Simulation summary

crystal & symmetry & theory & remark & magnetic moment [μB per atom] \\
\hline
cesium carbide (CsC6) & P63/mmc & r2SCAN meta-GGA & - & 0.00 \\
Mn6Sn2C3 & P42/m & r2SCAN meta-GGA & - & 1.38 \\
magnesium platinum scandium telluride (MgPtSc8Te8) & R-3 & r2SCAN meta-GGA & - & 0.00 \\
antifluorite Na2O & - & r2SCAN+rVV10 & - & 0.00 \\
Ag1 Bi2 Nb1 O10 Te2 & P-1 & HSE06 hybrid DFT & - & 0.00 \\
cesium zinc beryllium telluride (Cs2Zn2BeTe4) & Ibam & r2SCAN meta-GGA & - & 0.00 \\
Mg-Mo compound MgMo3 & P4/nmm & r2SCAN meta-GGA & - & 0.00 \\
Nb2Al2C & P-3m1 & r2SCAN meta-GGA & - & 0.00 \\
BaSr2GeI2 & C2/m & r2SCAN+rVV10 & - & 0.00 \\
gold titanium nitride (Au2Ti4N3) & P-3m1 & r2SCAN meta-GGA & - & 0.00 \\
FeAl4 & C2/c & r2SCAN meta-GGA & - & 0.20 \\
KBaVO3(SeO3) & Pbcm & r2SCAN meta-GGA & - & 0.00 \\
hafnium zirconium aluminum nitride (Hf2ZrAlN) & Cmcm & r2SCAN meta-GGA & - & 0.00 \\
Al3VO6 & R3 & SCAN & the magnetic order is undecided & 0.20 \\
cesium cadmium arsenide (Cs4CdAs14) & C2 & r2SCAN+rVV10 & - & 0.00 \\
titanium nitride (Ti19N21) & Cm & r2SCAN meta-GGA & - & 0.00 \\
Ni6IrCu & Fm-3m & r2SCAN meta-GGA & - & 0.61 \\
Pd-Ga compound Pd3Ga & P63/mmc & r2SCAN meta-GGA & - & 0.00 \\
As16 In14 Li1 Mg1 Mn1 & C2 & r2SCAN meta-GGA & - & 0.12 \\
Cr1 Ga1 O5 Si1 & P-1 & r2SCAN meta-GGA & - & 0.00 \\
lithium scandium germanide (Li2ScGe2) & I4/mmm & r2SCAN meta-GGA & - & 0.00 \\
cesium lithium aluminum arsenide (Cs2LiAlAs2) & Cmce & r2SCAN+rVV10 & - & 0.00 \\
Ge1 Hg1 K2 S4 & I-42m & r2SCAN meta-GGA & - & 0.00 \\
Bi3AlO6 & Cmc21 & r2SCANh & - & 0.00 \\
barium palladium germanide (BaPdGe3) & I4mm & r2SCAN meta-GGA & - & 0.00 \\
Ba12Ga3O4 & Im-3 & r2SCAN+rVV10 & - & 0.00 \\
Zr2Ru3OsSi2 & R3m & r2SCAN meta-GGA & - & 0.00 \\
Bi16 Ge3 O49 Si9 & P1 & HSE06 hybrid DFT & - & 0.00 \\
VFe3B4 & Pmm2 & r2SCAN meta-GGA & - & 0.78 \\
lanthanum yttrium aluminum oxide (LaY3Al4O12) & Pm & r2SCAN meta-GGA & - & 0.00 \\
Cs1 P2 S6 Tl1 & Pmmn & r2SCAN meta-GGA & - & 0.00 \\
C39 Si40 & I-4 & r2SCAN meta-GGA & - & 0.00 \\